With r2SCAN+rVV10, we obtain for an I atom (bonded to Hf of the surface; accepting 2 H bonds from O) of reacted SiI4 (split into I3Si (on Hf and O) and I (on Hf)) on hydroxylated monoclinic HfO2(-111), with 2.3 terminal OH and 2.3 bridging OH per nm² (coverage 0.76 per nm²) (remark: other products may be lower) an adsorbate–substrate bond distance d(I–Hf) of 3.07 Å, a minimum H-to-acceptor distance in H-bonds accepted from oxygen donors of 2.32 Å and a z − z(top heavy atom of the adsorbate-free surface) of 1.3 Å.